Computed values

Q: What does PBEsol give for rhombohedral Y2Ru3Ni (space group R-3m, rhombohedral) (+2% biaxial strain in the (11-20) plane)?
A: The electronic DOS in a window of about ±0.2 eV centered on the Fermi energy is 0.778 states/eV per atom, the ΔE vs. the undeformed cell is 8.168 meV atom⁻¹ and the half-trace of the in-plane stress tensor (compression negative) is 3.877 GPa.

Q: What does r2SCAN give for β′-AgZn (space group Pm-3m) (-1% biaxial strain in the (001) plane)?
A: The electronic DOS in a window of about ±0.2 eV centered on the Fermi energy is 0.233 states/eV per atom, the Fermi-surface average of v_F is 14.75 10⁵ m/s, the ΔE vs. the undeformed cell is 1.251 meV atom⁻¹ and the half-trace of the in-plane stress tensor (compression negative) is -1.123 GPa.

Task: estimate the PBE result for rhombohedral Tl3SbTe3 (space group R3m, rhombohedral) (+3% shear strain between [1-100] and [0001]).
Answer: m_h* (harmonic average over directions) 0.486 m_e, ΔE vs. the undeformed cell 0.360 meV atom⁻¹ and σ_shear 0.108 GPa

Task: estimate the PBEsol result for NbZrTi2Si4 (space group Pmmm).
Answer: E_f -0.55 eV per atom